Calculated properties

sliding α-In$_{2}$Se$_{3}$ vdW bilayer (outer cation planes fourfold coordinated, initial stacking AbBcA BaCcB, final stacking AbBcA CbAaC), at +2% biaxial strain, sites lettered from the bottom, anions in capitals
functional: LDA
remark: not checked against measurements; the LDA lacks long-range dispersion
energy per unit area required to separate the layers: 12.20 meV/Å²

a stack of MoSe2, WSe2 and MoSe2 (bottom to top) in AbA BcB AbA stacking, sites lettered from the bottom, anions in capitals, strained to a common lattice
functional: LDA
remark: not checked against measurements; the LDA lacks long-range dispersion
areal binding energy per interlayer interface: 12.57 meV/Å²